Computed values

Within r²SCAN, Na2AgI4 (P-1) is found to have a maximum magnetic moment on an individual atom of 0.20 μB, a spontaneous magnetization of 0.00 T and an energy gain of the FM state over the most stable alternative spin configuration of -20.4 meV per magnetic atom. Pu2MgRu (P4/mmm) was studied in PBE, where its maximum magnetic moment on an individual atom equals 5.43 μB, its spontaneous magnetization equals 0.57 T, its absolute value of the spin polarization at EF equals 45 % and its energy gain of the FM state over the most stable alternative spin configuration equals -5 meV per magnetic atom.